Calculated properties

1. C1 Hf3 N3 Zr1 (space group I4mm, No. 107): DFT (LDA) calculated band-gap energy 0.00 eV
2. Au1 Cs1 S2 (space group P4/mbm, No. 127): DFT-HSE06 calculated band-gap energy 2.02 eV
3. Ca3 S1 Se2 (space group P$\bar{3}$m1, No. 164): DFT-HSE06 calculated band-gap energy 3.07 eV
4. F6 Sr1 V1 Zn1 (space group P312, No. 149): ωB97X calculated band-gap energy 7.66 eV
5. C1 Cl2 N2 Sr2 (space group C2/m, No. 12): TPSSh calculated band-gap energy 5.31 eV
6. Ca2AgAlS4 (space group I-42m): evGW0@r2SCAN calculated band-gap energy 3.63 eV
7. S1 Se3 Ta1 W1 (space group Pm, No. 6), +1.5% biaxial strain in the (001) plane, other dimensions held: HISS+SOC calculated band-gap energy 0.00 eV
8. Li1 Na2 S3 Sb1 Se1 (space group Cm, No. 8): r2SCAN+SOC calculated band-gap energy 2.04 eV
9. Ag1 B1 Se2 (space group Cc, No. 9), at 4 GPa: DFT-HSE06 calculated band-gap energy 1.33 eV
10. Li2ClI (space group I-42d), -3% biaxial strain in the (001) plane: PBE0 calculated band-gap energy 6.31 eV
11. As4 In6 P1 Sb1 (space group P3m1, No. 156): DFT-HSE06 calculated band-gap energy 0.00 eV
12. ordered Sc$_{0.5}$Al$_{0.5}$N (space group P3m1, No. 156), at 5 GPa: GW (G₀W₀@HSE06) calculated band-gap energy 4.91 eV
13. VRuF6 (space group R-3): MS-B86bl calculated band-gap energy 0.00 eV
14. Ga4 O8 Si1 (space group C2/m, No. 12): HISS calculated band-gap energy 5.78 eV
15. Cu4SnGeS6 (space group Cm), +3% biaxial strain in the (100) plane: DFT-PBEsol calculated band-gap energy 0.00 eV
16. Ni2In (space group Fd-3m): PBEsol+SOC calculated band-gap energy 0.00 eV
17. Rb1 Se4 Tl1 Y2 (space group P$\bar{6}$m2, No. 187): revPBE0 calculated band-gap energy 3.13 eV
18. Mg1 O6 Sr1 W1 Y1 (space group Cm, No. 8): DFT (LDA) calculated band-gap energy 0.00 eV
19. dimagnesium silicate (space group P$\bar{3}$m1, No. 164): DD-r2SCANH calculated band-gap energy 8.99 eV [observed: Mg2SiO4 (forsterite, olivine, Pnma): band gap 8.8 eV (approximate)]
20. TiPd7 (space group I4/mmm), +2.4% biaxial strain in the (100) plane: DFT-r2SCAN calculated band-gap energy 0.00 eV
21. C49 titanium disilicide, +4.5% uniaxial strain along [001], other dimensions held: r2SCAN+D3(BJ)-ATM calculated band-gap energy 0.00 eV [observed: unstrained TiSi2 (C49, Cmcm): band gap 0 eV (metallic, no gap)]
22. Ba1 Ca3 Cd1 Te5 (space group Cm, No. 8), on the lattice of BaSrCa3Te5: DFT-PBEsol calculated band-gap energy 1.34 eV
23. Al1 In1 N4 Sc2 (space group Pm, No. 6): mBJ calculated band-gap energy 2.89 eV
24. LaIrSb (space group I41md): HISS calculated band-gap energy 0.00 eV